| Compound | Space group | System | Method | Remark | Result |
|---|---|---|---|---|---|
| tetragonal Ag1 Ga3 Nd1 | I4mm, #107 | - | r2SCAN+rVV10 | - | B_0 88 GPa |
| Co14Al | P42/mnm | - | r²SCAN | - | highest magnetic moment on any atom 2.05 Bohr magnetons; magnetic polarization J 1.77 T; magnitude of the spin polarisation P at the Fermi energy 68 %; energy change from FM to the most stable non-FM ordering 180 meV per magnetic atom |
| Sr2NiMoO6 | I4/m | (100) surface | band alignment (HSE06, as a correction to r2SCAN+U+rVV10) | about 0.7 eV more on a face of like energy | conduction-band discontinuity with respect to GaAs (HSE06 hybrid functional, lowest-energy surface) 0.33 eV |
| Cu3Au-type ScIr₃ | - | - | r²SCAN | - | volume 15.0 Å3/atom |